Calculated properties

Formula & Space group & Case & Functional & Remark & Result \\
\hline
sapphire (Al$_{2}$O$_{3}$) & - & C replacing Al adjacent to C replacing Al, charge +3, spin 1/2, about C1 symmetry, nucleus: Al with 6 O at 1.81 to 2.19 Å, 1.9 Å from the atom with the most spin & PBEsol on HSE06 geometries & - & ²⁷Al nuclear quadrupole coupling constant (NQCC) -4.56 MHz; integrated spin magnetization in the atom's Voronoi volume -0.003 electrons \\
reaction Zr(C2H5)CpCl2* + H* → ZrCpCl2* + C2H6* on Al-terminated D023-ZrAl3(110) & - & - & RPBE//rev-vdW-DF2 & this method puts whole depositions too far uphill; a bond is so stretched that an adsorbate may be little more than its pieces & ΔE$_{rxn}$ (species adsorbed separately) -1.20 eV \\
Bi$_{3}$SbTe$_{6}$ & #166 & H replacing Te, ordered alloy, 6c site with 3 Bi nearest neighbors at an average distance of 3.07 Å & r2SCAN+rVV10 & - & Bader charge of the H atom in charge state +1 -0.35 e; Bader charge of the H atom in charge state -3 -0.28 e \\
amorphous In-Ga-Zn oxide (In:Ga:Zn = 1:4:1) & - & Ga atom (bonded to 4 O; 3.00 Å from the defect) at an O vacancy (charge +2; the missing O was bonded to 1 In and 2 Ga; nearest metals Ga at 2.1 Å, In at 2.1 Å, Ga at 2.6 Å, Ga at 3.0 Å and In at 3.5 Å) & r²SCAN & not checked against measurements; a learned potential made the glass; without the cell's charged background, about 0.2 eV higher per unit of positive charge; with the core hole its sign may differ & initial-state Ga 1s core-level binding energy shift relative to the Ga average in the defect-free film -0.19 eV; Ga 1s BE shift (initial state only, same atom, defective minus pristine) -0.04 eV \\
C segregated to the coincidence interface between Ir(111) and TiN(001) & - & 1 solute per 1.02 nm², 16:11 surface unit cell match, twist angle 4.3°, TiN strain 3.6% and 0.3% & RPBE & the same calculation in r2SCAN missed its lab check; an idealized interface, with no sites tried inside the TiN & free-surface minus interface segregation energy per solute atom (Rice-Wang, negative = embrittling), with the solute on the Ir fracture surface 0.04 eV \\
cleavage of the Si–O bond in SiH(CH$_{3}$)$_{2}$-OSiH$_{3}$ (a model cluster for a silylated oxide or low-k dielectric) by aqueous OH⁻ & - & 3 added explicit waters, c(etchant) = 1 mol/L, along the associative path & DLPNO-CCSD(T)/CBS//B3LYP-D4 plus ωB97M-V/SMD solvation & this method missed its lab check; the change with temperature is unreliable & log10(k$_{Eyring}$/s⁻¹) per bond at 80 °C with 1 mol/L etchant 2.3 \\
In-Ga-Zn oxide (amorphous, 4:1:1 metal atomic ratio) & - & hydroxyl's O at interstitial H (charge +1) & LAK ΔSCF on r2SCAN geometries & a learned potential made the glass; without the cell's charged background, about 0.2 eV higher per unit of positive charge; some sites aren't minima in HSE06; some sites include a lasting rearrangement of the glass & mean O 1s binding energy of 30 sites minus that of all O atoms in the defect-free film 1.69 eV; minimum ΔE$_{B}$(O 1s) over 30 sites, referenced to the mean for O in the defect-free film 0.95 eV; O 1s chemical shift with respect to the average O 1s binding energy in the defect-free film, highest of 30 sites 2.51 eV; O 1s ⟨ΔE$_{b}$⟩ over the 4 sites with bonds to 2 In (zero at the mean O binding energy of the film without defects) 1.20 eV; chemical shift of the O 1s binding energy with respect to its average in the defect-free film, averaged over the 4 O atoms bound to 2 In and 1 Ga 1.78 eV; chemical shift of the O 1s binding energy with respect to its average in the defect-free film, averaged over the 6 O atoms bound to 2 In and 1 Zn 1.73 eV \\
Sn-doped BAs (F-43m, 6.25% of B sites substituted, 2.3×10²¹ cm⁻³) & - & without spin-orbit coupling, periodic arrangement of neutral dopant atoms, undoped bulk r2SCAN cell dimensions & TASK on r2SCAN geometries & the same calculation in HSE06 missed its lab check & calculated Δ(E$_{C}$ − E$_{V}$) on doping for the host-like band edges -0.256 eV \\
aqueous cleavage of the Si-Ge bond of SiH-Ge at a corner of a ten-atom cage cut from silicon and capped with H, as on a (111) face, with Si elsewhere (a cluster model of SiGe) by water & - & associative pathway in pure water, 3 extra explicit H2O & ωB97M-V/SMD//B3LYP-D4 & this method missed its lab check; the change with temperature is unreliable; rough, as its top isn't a saddle; ωB97M-V's barriers for Ge and SiGe are far above those from measured etch rates & Gibbs free energy of activation ΔG‡ at 80 °C for the greatest climb from the reactants or any previously reached minimum 123.9 kJ/mol; log₁₀(k$_{TST}$/s⁻¹) per bond (pure H₂O, 80 °C) -5.5; Gibbs free energy of activation ΔG‡ at 160 °C for the greatest climb from the reactants or any previously reached minimum 135.7 kJ/mol; log₁₀(k$_{TST}$/s⁻¹) per bond (pure H₂O, 160 °C) -3.4 \\
ordered Hf$_{0.5}$Zr$_{0.5}$O$_{2}$ & #7 & C replacing O adjacent to Sc replacing Hf, spin-1/2 center of approximate C1 symmetry in the +2 charge state, on the O site bonded to 1 Hf and 2 Zr (mean bond length 2.11 Å), polar o-phase, Hf and Zr ordered on alternate (001) planes & HSE & - & N↑ − N↓ summed over all C atoms 0.54 electrons; N↑ − N↓ summed over all Hf atoms 0.00 electrons; N↑ − N↓ summed over all O atoms 0.26 electrons; N↑ − N↓ summed over all Sc atoms 0.08 electrons; N↑ − N↓ summed over all Zr atoms 0.12 electrons \\
GeS$_{2}$ glass & - & reaction Ge-S + HBr → Ge-Br + H-S of one molecule with one Ge-S bond, TS structure for a 2.22 Å scissile bond chosen as representative, where the attacked germanium has 4 S ligands and the leaving sulfur binds 2 Ge at 106° to the bond & r2SCAN+rVV10 & a learned potential made the glass; the highest of 2 saddles & atoms-in-molecules (AIM) charge on the Ge undergoing attack 1.40 e; net Bader charge on the departing S -0.37 e; Bader effective charge of the Br atom originating from the molecule -0.63 e; atoms-in-molecules (AIM) net charge of the transferred hydrogen 0.17 e \\
gaseous InH(OH)2 & - & name: hydridodihydroxoindium & binary-encounter-Bethe (BEB) theory on Hartree-Fock orbitals with an ωB97M-V threshold & this method missed its lab check & peak value of the total electron ionisation cross-section Q$_{ion}$ 7.79 Å² \\
monoclinic ZrO2 & P21/c & Ir on Zr's site, charge +2, spin 3/2, about C1 symmetry, nucleus: Zr with 7 O at 2.03 to 2.42 Å, 3.4 Å from the atom with the most spin & HSE & not checked against measurements & C$_{Q}$(⁹¹Zr) -33.6 MHz; EFG asymmetry parameter η 0.55 \\
the transition state of the gas-phase ligand exchange WOCl4 + GeH4 → WH(O)Cl3 + GeH3Cl & - & singlet path & ωB97X-D3(BJ) & - & distance between the W and Cl atoms of the bond being broken 2.57 Å; MBO(W–Cl) for the breaking bond 0.55; distance between the Ge and H atoms of the bond being broken 1.78 Å; MBO(Ge–H) for the breaking bond 0.35; bond-forming W···H distance 1.79 Å; Mayer's bond order for the nascent tungsten-hydrogen bond 0.52 \\
near-interfacial H_i defect in an a-La$_{2}$O$_{3}$/a-SiO$_{2}$ stack & - & a-La$_{2}$O$_{3}$ side, 3.0 Å from interface 2, nearest neighbors 1 La and 1 O (q = +1), 3 La (q = -1) & r²SCAN & one site in one model; its depth differs with its charge; the same calculation in HSE06 missed its lab check & trap energy E$_{T}$ − E$_{V}$ for the +1/-1 transition, with respect to the a-La$_{2}$O$_{3}$ valence band 2.42 eV \\
Ti2AlC & P63/mmc & Cl trapped at a vacancy of Al, Cl next to 6 Ti and 6 Al, including the vacancy's formation, Cl taken from Cl2 gas, removed Al referred to the pure element & PBEsol on rescaled r2SCAN geometries & not checked against measurements & E$_{sol}$ (no ZPE) 0.01 eV; energy of solution corrected for zero-point vibrations using r2SCAN frequencies 0.03 eV \\